We ran PBE0-D3(BJ) on the gas-phase reaction ZnMe(SMe) → ZnMe + SMe and found that its Zn-S bond distance to the departing ligand in the reactant complex is 2.155 Å, its summed Wiberg-Mayer bond order to the departing ligand is 0.53, its relaxed bond stiffness (inverse compliance) of the bond being cleaved is 209 N/m, its Σq_Bader over the atoms of the leaving ligand, reactant state is -0.47 e and its electronic bond dissociation energy without fragment relaxation is 337 kJ/mol.

We ran PBEsol on HSE06 geometries on interstitial C in wurtzite AlN in P63mc (charge +1, spin 1/2, about Cs symmetry, nucleus: Al with 4 N at 1.86 to 1.90 Å, 4.46 Å from the atom with the most spin, mean of 2 alike) (remark: the isotropic part lacks core polarization) and found that its ²⁷Al isotropic hyperfine coupling constant is 8.48 MHz and its ²⁷Al anisotropic hyperfine constant b (A∥ = a + 2b) is 0.60 MHz.

When AlF_ads + H_ads → Al_ads + HF_ads on the (321) surface of molybdenum is calculated with rev-vdW-DF2 (remark: this method puts whole depositions too far uphill), the Δ_rE for separately adsorbed species is 1.93 eV.

When oxygen vacancy in Pt(111)/amorphous SiO2/Pt(111) capacitor stack (1.7 Å from the outermost electrode layer at interface 2, site with 2 Pt + 1 Si nearest neighbours, areal density 9.9×10¹³ cm⁻²) is calculated with LAK (remark: one site in one model; run without spin), the Bader electrons gained by the electrode from the defect is 1.05.

We ran r²SCAN+rVV10 on a free-standing (-101) film of 8 cation layers cut from monoclinic (P21/c) ZrO2 (bare) (remark: not checked against measurements) and found that its average bond length d_avg of surface O coordinated to 2 metal atoms is 2.01 Å, its average Bader charge of 2-fold coordinated surface O is -1.29 e, its average bond length d_avg of surface O coordinated to 3 metal atoms is 2.11 Å and its average Bader charge of 3-fold coordinated surface O is -1.31 e.

When MoCl5 adsorbed on a full inhibitor layer of ethanol (bound by EtOH + OH* → C2H5O* + H2O; 3.4 per nm²), less one molecule per cell, on amorphous SiO2 surface bearing 4.1 OH groups per nm² (supercell area of 1.45 nm²) is calculated with HSE06-D3(BJ)//r²SCAN+rVV10 (remark: not checked against measurements; one patch of a glass that a learned potential made; the slab has a lower form), the adsorption energy of the intact molecule, negative when bound is -1.12 eV.

We ran r²SCAN-D4/SMD//B3LYP-D4 with no outer waters and a literature proton hydration energy on [ScCl(H2O)7]²⁺ = [ScCl(OH)(H2O)4]⁺ + 2 H2O + H⁺ (aqueous) (remark: the same calculation in ωB97M-V/SMD missed its lab check; the method's mean absolute error on like measurements is 4.0 log units) and found that its ionisation constant pKa at 25 °C is -2.9.

We ran ωB97M-V/SMD//B3LYP-D4 on the second transition state in the aqueous cleavage of the Si-N bond of Si(NH2)2F-NHSiH3 (a cluster model of silicon nitride) by water (helped by NH4⁺) (3 further explicit waters, etchant at 1 mol/L, associative path; at this point: H transfer) and found that its WBI of the Si–N bond to the leaving group is 0.78, its net atomic charge of the silicon centre from intrinsic atomic orbitals is 1.81 e and its intrinsic atomic orbital (IAO) charge of the departing nitrogen is -1.18 e.

When the reaction O-H* + Ru(tmm)(CO)3 → O-Ru(CO)3(tmm·H)* (Ru(tmm)(CO)3 = tricarbonyl(trimethylenemethane)ruthenium) at a full inhibitor layer of trimethoxy(propyl)silane (bound by Si(nPr)(OMe)3 + H* → SiC5H13O2* + CH4O; 2.5 per nm²) on amorphous HfO2 surface bearing 6.7 OH groups per nm² (at a gas pressure of 10 Pa, in a 1.19 nm² simulation cell) is calculated with transition-state theory on optB88-vdW//r²SCAN+rVV10 (remark: not checked against measurements; from a constrained structure, not a true saddle; one patch of a glass that a learned potential made; with estimated vibrations), the log k (base 10, k in s⁻¹) for the surface reaction from the adsorbed state at 250 °C is -22.3.

We ran PBEsol on r²SCAN geometries on the intrinsic stacking fault (ISF) on (111) in cubic B1 N1 in No. 216 (2% in-plane biaxial compression) and found that its fault-induced potential step ΔV (electron potential energy), crossing towards the cation face is 0.053 eV.

When cubic Au1 Ga1 Li2 in No. 216 is calculated with HSE06 hybrid DFT (remark: not checked against measurements), the specific Sharvin conductance, (001) plane is 0.855 ×10¹⁵ S/m², the specific Sharvin conductance, (110) plane is 0.830 ×10¹⁵ S/m², the specific Sharvin conductance, (111) plane is 0.847 ×10¹⁵ S/m² and the ballistic conductance per area, mean over all planes is 0.843 ×10¹⁵ S/m².

When the HF-aided reaction of liquid water with SiH2(SiH3)-Cl (a cluster model of silicon after a halogen etch) that breaks the Si-Cl bond (3 additional explicit water molecules, 1 M etchant, associative mechanism) is calculated with DLPNO-CCSD(T)/CBS//B3LYP-D4 plus ωB97M-V/SMD solvation (remark: this method missed its lab check), the ΔG of the reactant complex vs. separated reactants (25 °C) is 33.0 kJ/mol, the relative Gibbs energy of the intermediate adduct (25 °C, separated reactants taken as zero) is 29.6 kJ/mol, the Gibbs free energy of TS2 (Si–Cl bond cleavage with H transfer) relative to the separated reactants at 25 °C is 43.6 kJ/mol and the ΔG of the product complex vs. separated reactants (25 °C) is 20.1 kJ/mol.

We ran ωB97M-V/SMD//B3LYP-D4 with no outer waters on the [Mo(OH)3(H2O)3] species in an aqueous medium (octahedrally coordinated, quartet spin state) and found that its WBO(Mo–OH) is 0.60, its lowest Mo–H2O bond order (Wiberg) is 0.24 and its highest WBI among the Mo–H2O bonds is 0.25.

We ran r²SCAN+rVV10 on the band of the skeletal bend at CH bonded to two C and Ru (mixed with the skeletal bend at C bonded to two C and N; 2 modes per cell) at the reacting site after the step aniline → NHPh* + H* (aniline dissociates at a bond to H) on clean Ru(0001) (simulation cell of 1.0 nm²) (remark: such values missed their lab check in r2SCAN+rVV10; the product may have lower forms) and found that its harmonic band position averaged over modes with intensities as weights is 559 cm-1 and its ν̃_harm with H replaced by ²H is 521 cm-1.

When oxygen vacancy near the a-HfO2/a-InGaZn4O7 interface (2.7 Å deep in a-InGaZn4O7 from interface 1, bonded to 1 Ga and 3 Zn, for E_F at the valence band edge of a-InGaZn4O7 and O2 molecules as the reservoir) is calculated with r2SCAN meta-GGA (remark: one site in one model; not checked against measurements), the formation energy, charge state +1 is 2.80 eV and the formation energy, charge state 0 is 4.07 eV.

When cubic Ge in No. 227 ((110)[001] shear loading, all other σ_ij = 0) is calculated with r2SCAN meta-GGA, the Cauchy shear stress τ under 21% shear deformation is 11.7 GPa, the Cauchy shear stress τ under 24.5% shear deformation is 12.4 GPa, the Cauchy shear stress τ under 28% shear deformation is 12.7 GPa and the Cauchy shear stress τ under 31.5% shear deformation is 12.3 GPa.

When the gas-phase dissociation SiCl2(SMe2) → SiCl(SMe2) + Cl is calculated with B2GP-PLYP-D3(BJ)//ωB97X-D3(BJ) (remark: not checked against measurements), the BDE(0 K) is 4.24 eV.

When the reaction 7 Al(CH3CH(CH2)CH3)3(g) + Ti(N(CH3)2)4(g) → Al3Ti(s) + 4 Al(CH3CH(CH2)CH3)2(N(CH3)2)(g) + 13/2 CH3CH(CH3)CH3(g) + 13/2 CH3C(CH2)CH3(g) is calculated with r²SCAN+rVV10//rev-vdW-DF2 (remark: this method missed its lab check, putting depositions too far uphill), the reaction energy (electronic) is -1.26 eV, the reaction free energy ΔG(T = 200 °C, p_i = 1 bar for each gas) is -7.77 eV, the reaction free energy ΔG(T = 300 °C, p_i = 1 bar for each gas) is -9.07 eV and the reaction free energy ΔG(T = 400 °C, p_i = 1 bar for each gas) is -10.34 eV.

We ran RPBE on rescaled rev-vdW-DF2 geometries on Si-terminated C54-TiSi2(111) with subsurface interstitial O (axes a < b < c, 1.5 O atoms/nm², most stable site 2.15 to 4.3 Å deep) (remark: the same calculation in rev-vdW-DF2 missed its lab check on pure metals; the clean surface is partly reconstructed) and found that its ΔE_abs of O vs. gas-phase H2O − H2 (negative = exothermic) is 1.27 eV and its energy referenced to oxygen adsorbed on the surface is 2.09 eV.

When one HF molecule in borophosphosilicate glass with three B and two P to 14 Si (modelled as Si28B6P4O75) (at one cell's bottleneck, in a ring of 8 Si, 2 B and 10 O atoms, centred 2.28 Å from the nearest atom of the undisturbed glass, closest contact H to O 1.49 Å) is calculated with r²SCAN+rVV10 (remark: not checked against measurements; the glass is a bond-switching model; for the intact gas, which may also react with the glass), the bottleneck energy of the easiest permeation path through the glass, relative to the permeant in vacuum is 0.15 eV, the diffusion barrier (highest point on the lowest-barrier path through the glass, relative to the lowest-energy site) is 0.92 eV and the zero-point energy correction to the permeation barrier is 0.09 eV.

We ran LAK on r²SCAN geometries on an O atom (bonded to 2 Ga and 1 Zn; 3.06 Å from the defect) at an O vacancy holding one H (charge -1; as H on metal; the missing O was bonded to 1 Ga and 3 Zn; nearest metals Ga at 1.5 Å, Zn at 1.7 Å, Zn at 1.8 Å, Zn at 2.0 Å and Ga at 3.3 Å) in amorphous Ga-Zn mixed oxide with a molar Ga-to-Zn ratio of 1:1 (remark: such values missed their lab check; a learned potential made the glass; metals trap two of the electrons, and in HSE06 such forms are almost never as stable as charge +1) and found that its ¹⁷O quadrupole coupling C_Q (eQV_zz/h) is 4.77 MHz.

When orthorhombic Ni1 P1 in No. 61 (geometry optimized at the r²SCAN level, axis convention a < c < b) is calculated with r²SCAN + Boltzmann transport with a constant mean free path (remark: this method missed its lab check; the mean Hall coefficient's sign depends on the scattering that is assumed; the bands' parts of the mean Hall coefficient nearly cancel, so unequal scattering could change even its sign), the low-field Hall coefficient R_0 for H ∥ a at T = 295 K is 7.88 ×10⁻¹⁰ m³/C, the ordinary Hall coefficient for B ∥ b and ω_cτ ≪ 1 at 295 K (R_H < 0 for electrons) is 1.21 ×10⁻¹⁰ m³/C, the ordinary Hall resistivity per unit field ρ_H/B at 295 K for weak B along c (negative for electron-like conduction) is -7.71 ×10⁻¹⁰ m³/C and the direction-averaged ordinary low-field Hall coefficient R_H at 295 K (negative for electrons) is 0.460 ×10⁻¹⁰ m³/C.

When (Y, Nb) co-doped monoclinic ZrO2 (P21/c) with 6.25% Y and 6.25% Nb on the cation sites (epitaxially strained to the (001) plane of the polar phase at +2% biaxial strain, in its own lowest-energy orientation, single Zr28Y2Nb2O64 SQS) is calculated with DFT-LDA (remark: not checked against measurements), the calculated bandgap energy (counting any defect levels) is 3.06 eV.

We ran HSE06 hybrid DFT on an O vacancy (charge +1; the missing O was bonded to 3 In and 1 Ga; nearest metals In at 2.1 Å, In at 2.2 Å, In at 2.3 Å, Ga at 2.3 Å and Ga at 3.3 Å) in non-crystalline InGaZnO4 (remark: not checked against measurements; a learned potential made the glass; it may ionize in a larger cell) and found that its ΔE vs. the mean of the q+1 and q−1 charge states (state q never stable if ΔE > 0) is 0.31 eV.

When a Mg-on-In substitution (Mg_In) in bixbyite In2O3 in No. 206 (charge +1, spin 1, on the In site with 6 O at a mean 2.19 Å, about C1 symmetry, nucleus: In with 6 O at 2.13 to 2.20 Å, 2.2 Å from the atom with the most spin) is calculated with HSE06 hybrid DFT (remark: a lower, rearranged state exists; the isotropic part lacks core polarization), the principal ¹¹⁵In hyperfine coupling constant of smallest magnitude is -57.6 MHz, the intermediate-magnitude principal value of the ¹¹⁵In hyperfine tensor is -58.9 MHz and the ¹¹⁵In HFC tensor principal value of greatest magnitude is -62.7 MHz.

When monoclinic Hf0.5Zr0.5O2, space group P21/c, doped with beryllium (6.25% of cation sites) and containing 3.12% compensating oxygen vacancies (fully relaxed, single Hf15Zr15Be2O62 SQS) is calculated with GGA-PBEsol (remark: not checked against measurements), the shortest pseudocubic lattice parameter is 5.125 Å, the second-longest pseudocubic lattice parameter is 5.157 Å and the largest pseudocubic lattice parameter is 5.305 Å.

When the (31-43) twinning boundary in Os (hcp) is calculated with r2SCAN meta-GGA (remark: this method missed its lab check), the E_GB is 2.638 J m⁻² and the excess volume per unit interface area is 0.33 Å.

We ran LAK + Boltzmann transport with a constant mean free path on tetragonal Be12 Nb1 in No. 139 (after r2SCAN structural relaxation) (remark: the same calculation in r2SCAN missed its lab check) and found that its low-field Hall coefficient R_0 for H ∥ a at T = 295 K is 3.74 ×10⁻¹⁰ m³/C, its ordinary Hall resistivity per unit field ρ_H/B at 295 K for weak B along c (negative for electron-like conduction) is 8.34 ×10⁻¹⁰ m³/C and its direction-averaged ordinary low-field Hall coefficient R_H at 295 K (negative for electrons) is 5.27 ×10⁻¹⁰ m³/C.

We ran r2SCAN meta-GGA on a Zn-on-Si substitution (Zn_Si) in β-Si3N4 (total magnetization (μB): 1 for q = -1, 0 for q = -2) (remark: this method missed its lab check) and found that its double acceptor level (2-/-) above E_v is 1.00 eV and its double acceptor level (2-/-) below E_c is 3.98 eV.

We ran RPBE ΔSCF on r²SCAN+rVV10 geometries on a surface Ti atom (bonded to 3 O, and to F of the adsorbate; 0.6 Å above the adsorbate-free surface's top heavy atom) beside adsorbed atomic F on O-terminated TiN(111) (1 ML of O on the sites of the next N layer, with H on one third of the O atoms) (at a coverage of 1.08/nm²) (remark: its lab check passed, but had no case like this; an idealized termination; its calibration, in a metal, may not carry over; a bond of the surface opens) and found that its Ti 2p3/2 BE (vs. E_F, one-point calibration to experiment) is 455.93 eV.

We ran rev-vdW-DF2 on an ordered monolayer of the amine C10H6F17N (R-NH2 → RNH2*, R = 1H,1H,2H,2H-perfluorodecyl) on bare anatase TiO2(101) (3.45 molecules per nm², 2 per cell) (remark: this kind of calculation missed its lab check; such tilts were far too large) and found that its mean θ_tilt (tail axis to surface normal) is 31.5 degrees.

We ran r²SCAN+rVV10 on Ti on Mo's site beside O on S's site in free-standing monolayer 2H-MoS2 (remark: not checked against measurements) and found that its formation energy when neutral (from hcp Ti, O2 gas, bcc Mo and α-S) is -2.01 eV.